Computed values

At the DFT (PBEsol) level, intermetallic CoPt2Cu (space group R3m) shows a longitudinal speed of sound in a polycrystal of 4.782 km/s, a transverse speed of sound in a polycrystal of 2.455 km/s and an elastic Debye temperature of 345.6 K.